Computed values

r2SCAN gives a W_Hf-Oᵢ pair in HfZrO₄ (No. 7) (polar orthorhombic phase, alternating Hf/Zr (001) layers, charge state +2, O site coordinated by 2 Zr (2.04–2.16 Å) and 1 Hf (2.13 Å)) (remark: such values missed their lab check, which had only other elements) an initial-state Zr 3d binding-energy shift from the perfect crystal (one atom 2.7 Å from the defect's centre) of 0.23 eV, an initial-state Zr 3d binding-energy shift from the perfect crystal (one atom 2.9 Å from the defect's centre) of 0.29 eV and an initial-state Hf 4f binding-energy shift from the perfect crystal (one atom 3.9 Å from the defect's centre) of 0.31 eV.
r2SCAN predicts that an In_Zr center in monoclinic ZrO₂ (No. 14) (in the q = -1 charge state) (remark: such values missed their lab check, which had only other elements) has an initial-state Zr 3d binding-energy shift from the perfect crystal (one atom 3.9 Å from the defect's centre) of -0.29 eV.